Computed values

r²SCAN+rVV10 run on Mo₂VTaO₁₁ [#160] (remark: doubtful: it includes the strain energy of another functional's geometry) finished: formation energy = -2.4 eV/atom
PET-OMat-S (machine-learned potential) run on FeAs4 [C2/c] (remark: without LO-TO splitting) finished: highest zone-center phonon frequency = 290 cm-1
HSE06@PBE run on HfZrO3Te [Pmm2], sheet, 2 layers (remark: doubtful) finished: ionization energy = 5.1 eV
SevenNet-l3i5 (machine-learned potential) run on Zr2Ni [I4/mcm], neutral Zr-on-Ni antisite, 24-atom cell, Ni-rich finished: formation energy = 3.2 eV
DFT (PBEsol) run on 2H-InCuO₂ [#194] finished: calculated widest gap near the Fermi level = 0.343 eV, calculated gap between filled and empty levels = 0.343 eV
DFT (PBEsol) run on NbZr₂N₃ [#164], (101̄0) slab, 5.5 Å film finished: surface energy = 2.7 J/m2
RPBE run on ScZr₃N₄ [#221], oxygen substitutional on nitrogen (O_N) (next to 2 Sc and 4 Zr), 1 in 16 finished: density of states within about 0.4 eV of the Fermi level = 0.306 states/eV per atom
DFT (r2SCAN) run on Al₂Zn₃Pt₃ [#6], neutral platinum on the aluminum site (Pt_Al) (13-fold site), 32-atom cell, from the pure elements finished: formation energy = 0.8 eV
MACE-MPA-0 (machine-learned potential) run on Bi₂Mg₂Ca [#164], (0001) slab, 22.8 Å film finished: surface energy = 0.5 J/m2
DFT (PBE) run on α-InCuSe₂ finished: formation energy = -0.4 eV/atom; vs expt.: formation enthalpy = -200 kJ/mol
DFT (PBE) run on Nb₂ZrSrO₈ [#5] finished: lattice constant a = 7.141 Å, lattice constant b = 11.20 Å, lattice constant c = 5.120 Å, β of the conventional cell = 132.0 °
PW91 run on L10 NiFe, (110) slab, 5.2 Å film finished: density of states within about 0.2 eV of the Fermi level = 0.998 states/eV per atom, spin polarisation near the Fermi level = -61.74 %, largest spin moment on one atom = 2.920 μB